Simulation summary

Crystal	System	Method	Remark	Result
I-terminated Si(100)-(2×1) (one I per dimer atom)	etch step (*Si)2(*SiI)SiI + HF(g) → (*Si)2SiIF + *SiHI (HF breaking the Si-Si dimer bond), in-plane cell area of 1.18 nm²	rev-vdW-DF2//r²SCAN+rVV10	not checked against measurements; includes the strain of a crowded layer	energy change on adsorption of the intact reactant (negative if bound) -0.21 eV; E(product) − E(separated reactants) 0.22 eV
clean GaP(110)	reaction SbH3(g) → SbH2* + H* (dissociative adsorption; SbH2 goes to the Ga atom and H to the P atom) at two bonded surface atoms (bare Ga and bare P), 1.25 nm² cell	rev-vdW-DF2//r²SCAN+rVV10	not checked against measurements	energy change on reactant adsorption (adsorbed minus separated) -0.65 eV; energy of reaction from isolated reactants to product -1.05 eV
hydroxylated α-cristobalite SiO2(101) with 4.9 single silanols per nm²	reaction O-Hf(C5H5)(NMe2)2* + N2H4 → O-Hf(C5H5)(NMe2)(NHNH2)* + HNMe2 (co-reactant's ligand exchange; following O-H* + HfCp(NMe2)3 → O-Hf(C5H5)(NMe2)2* + HNMe2; the grafted Hf is bonded to one O of the surface), surface supercell of 1.63 nm²	HSE06-D3(BJ)//r²SCAN+rVV10	not checked against measurements	energy of adsorption before reaction, with negative values for bound states -0.88 eV; ΔE_rxn from the separated reactants to the separated products -0.45 eV; reaction energy ΔE, separated reactants → adsorbed products (before desorption) -0.53 eV; E_des of the gaseous product 0.09 eV
H-terminated Ge(110) (one H per surface Ge atom)	etch step (*Ge)(*GeH)2GeH + CF2(g) → (*Ge)(*GeH)GeH-CF2-*GeH (CF2 inserting into the Ge-Ge chain bond), in-plane cell area of 1.36 nm²	RPBE//r²SCAN+rVV10	not checked against measurements	energy change on adsorption of the intact reactant (negative if bound) 0.07 eV; E(product) − E(separated reactants) -0.50 eV
clean AlN(11-20)	reaction AsH3(g) → AsH2* + H* (dissociative adsorption; AsH2 goes to the Al atom and H to the N atom) at two bonded surface atoms (bare Al and bare N), 1.07 nm² cell	HSE06-D3(BJ)//r²SCAN+rVV10	not checked against measurements	energy change on reactant adsorption (adsorbed minus separated) -1.07 eV; energy of reaction from isolated reactants to product -1.71 eV
F-covered amorphous Al2O3 (7.2 F atoms/nm²)	ligand transfer F* + SiCl(CH3)3 → Cl* + SiF(CH3)3, which hands Cl to a top Al atom (originally bonded to 2 O and 2 F), cell area 1.11 nm²	ωB97M-V//r²SCAN+rVV10	not checked against measurements; one patch of a glass that a learned potential made; the surface is metastable, as it has a lower form	energy of adsorption before the reaction step (negative if bound) -0.87 eV; ΔE_rxn (separated reactants → separated products) -0.17 eV; reaction energy before product desorption, relative to the separated reactants -0.63 eV; desorption energy (E_des) of the gas-phase product 0.45 eV
Si0.5Ge0.5(100)-(2×1), with one H on each dimer atom	etch step (*GeH)(*Si)2SiH + Cl2(g) → (*Si)2SiHCl + *GeHCl (Cl2 breaking the Si-Ge dimer bond), at the Si that starts bonded to H at 1.49, Si at 2.35, Si at 2.36 and Ge at 2.46 Å, whose 2.46 Å bond breaks, 1.22 nm² cell	rev-vdW-DF2//r²SCAN+rVV10	not checked against measurements; one random arrangement of the alloy	energy change on adsorption of the intact reactant (negative if bound) -0.28 eV; reaction energy at the most favourable site found (product relative to separated reactants) -3.20 eV
hydroxylated rutile-SnO2(110) carrying 4.7 terminal OH nm⁻² and 4.7 bridging OH nm⁻²	reaction O-H* + SiH3(NiPr2) → O-SiH3* + HNiPr2 (first ligand exchange), surface supercell of 1.29 nm²	RPBE//r²SCAN+rVV10	not checked against measurements; sensitive to the slab's thickness	energy of adsorption before reaction, with negative values for bound states 0.43 eV
otherwise H-covered 4H-SiC(000-1) with bilayer steps	reaction H(g) + CH3* → CH4(g) (abstraction by a radical) at a surface Si atom at a step's edge, a neighbouring Si bears H, 2.62 nm² cell	r²SCAN+rVV10	not checked against measurements	energy of adsorption before reaction, with negative values for bound states -0.10 eV; reaction energy ΔE, separated reactants → adsorbed products (before desorption) -1.27 eV; E_des of the gaseous product 0.13 eV
α-AlF3(01-12) at its fivefold site	ligand transfer F* + Hacac → acac* + HF, which hands acac to a top Al atom (originally bonded to 5 F), 1.92 nm² cell	r²SCAN+rVV10	not checked against measurements	energy of adsorption before the reaction step (negative if bound) -2.41 eV; ΔE_rxn (separated reactants → separated products) -1.24 eV
otherwise H-covered GaN(0001), strained by −3.0% in its plane	reaction NH3(g) + CH3* → NH2* + CH4(g) (exchange with a surface group; the molecule's H atom bonds to the surface group's C atom, and the rest of the molecule stays on the surface) at a surface Ga atom, H on three top atoms in four, a neighbouring Ga bears H, 0.99 nm² cell	rev-vdW-DF2//r²SCAN+rVV10	not checked against measurements	energy of adsorption before reaction, with negative values for bound states -1.74 eV; ΔE_rxn from the separated reactants to the separated products -0.82 eV; reaction energy ΔE, separated reactants → adsorbed products (before desorption) -0.50 eV
β-Si3N4(0001) with NH2 and NH coverages of 6.0 and 6.0 nm⁻²	etch step (*N)2SiF2 + PF5(g) → (*N)SiF3 + *N(PF4) (PF5 breaking the Si-N back bond; once the site has reacted with 1 HF; the site also has a dative bond to *NH2), in-plane cell area of 1.50 nm²	RPBE//r²SCAN+rVV10	not checked against measurements	energy change on adsorption of the intact reactant (negative if bound) 0.18 eV; E(product) − E(separated reactants) 2.31 eV